Calculated properties

HfPdAs (space group P-62m, no. 189) by r2SCAN -> superconducting temperature at other mu star (0.10) 5.7 K, superconducting temperature at other mu star (0.16) 3.5 K